Calculated properties

Task: estimate the DFT (r2SCAN) result for Ni3Pt3Al2 intermetallic (Pmmm).
Answer: mean Bader basin volume (Ni) 11.6 Å³, mean Bader basin volume (Pt) 19.7 Å³ and mean Bader basin volume (Al) 5.1 Å³